Computed values

| compound | space group | system | method | remark | result |
|---|---|---|---|---|---|
| Fe₂PSi(010) surface | Pmc2₁ | 5.9 Å film | GGA-PBEsol | doubtful | mean distance to the nearest neighbour 2.151 Å; distance between the film's outermost nuclei 4.950 Å; shortest distance between two atoms 2.097 Å |
| BiKS₂(112̄0) surface | R3̄m | 6.1 Å film | GGA-PBEsol | - | mean distance to the nearest neighbour 2.841 Å; distance between the film's outermost nuclei 4.481 Å; shortest distance between two atoms 2.695 Å |
| Pt₂S₆Sn | C2/m | two-dimensional structure, 2 layers | r2SCAN+D3(BJ) | - | mean distance to the nearest neighbour 2.404 Å; height between the outermost atoms 8.528 Å; mean spacing of the layers 5.677 Å |
| tetragonal S₂Si(110) surface | - | 7.6 Å film | GGA-PBEsol | - | mean distance to the nearest neighbour 2.069 Å; distance between the film's outermost nuclei 7.379 Å; shortest distance between two atoms 1.946 Å |
| Ag₅Li₂(100) surface | C2/m | 9.7 Å film | GGA-PBE | - | mean distance to the nearest neighbour 2.802 Å; distance between the film's outermost nuclei 8.703 Å; shortest distance between two atoms 2.754 Å |
| CrPdSb₂ | - | (101̄0)-oriented slab, about 7 Å thick, with As for the outermost Sb | GGA-PBEsol | - | mean distance to the nearest neighbour 2.559 Å; height between the outermost atoms 4.960 Å; distance from a replaced site to the nearest atom of the rest of the film 2.498 Å |
| MoTe₄W | Pmma | two-dimensional structure, 2 layers | rev-vdW-DF2 | - | mean distance to the nearest neighbour 2.731 Å; height between the outermost atoms 10.67 Å; mean spacing of the layers 7.036 Å |
| ScSb | - | (001) film, about 12 Å thick, with Y for the outermost Sc | GGA-PBE | - | mean distance to the nearest neighbour 2.956 Å; height between the outermost atoms 9.428 Å; distance from a replaced site to the nearest atom of the rest of the film 2.961 Å |
| Si2N2O | Cmc21 | (010) surface, 11.0 Å film | LDA | - | mean distance to the nearest neighbour 1.647 Å; distance between the film's outermost nuclei 9.661 Å; shortest distance between two atoms 1.602 Å |
| LaMnRuSi2 | I-4m2 | (100) surface, 8.1 Å film | GGA-PBEsol | - | mean distance to the nearest neighbour 2.503 Å; distance between the film's outermost nuclei 6.148 Å; shortest distance between two atoms 2.330 Å |
| InGa2AlAs4 | R3m | (11-20) surface, 6.2 Å film | GGA-PBE | - | mean distance to the nearest neighbour 2.499 Å; distance between the film's outermost nuclei 4.931 Å; shortest distance between two atoms 2.452 Å |
| SnGeSe2 | R3m | (11-20) surface, 6.2 Å film | GGA-PBE | - | mean distance to the nearest neighbour 2.578 Å; distance between the film's outermost nuclei 4.046 Å; shortest distance between two atoms 2.348 Å |